crystal, symmetry, case, functional, remark, result
Ac3 I1 S8 Si2, C2/c, "V(Ac), 8f site, fractional coordinates 0.2, 0.38, 0.68", r²SCAN+rVV10 with HSE06 band edges, further charges may be stable, unpaired electrons (charge +1) 0.00; unpaired electrons (charge -1) 0.00; unpaired electrons (charge -2) 1; unpaired electrons (charge -3) 0.00
Ba1 O7 S2, P-1, "N(O), 2i site at (0.17, 0.52, 0.83)", r²SCAN with HSE06 band edges, -, unpaired electrons (charge +1) 0.00; unpaired electrons (charge 0) 1; unpaired electrons (charge -1) 0.00
Al1 Br4 Cu1, P-42c, Se(Br), r²SCAN+rVV10 with HSE06 band edges, further charges may be stable, unpaired electrons (charge 0) 1; unpaired electrons (charge -1) 0.00
Ba2 O6 Sn1 Ti1, Fm-3m, N(O), r²SCAN with HSE06 band edges, -, unpaired electrons (charge +1) 2; unpaired electrons (charge 0) 1; unpaired electrons (charge -1) 0.00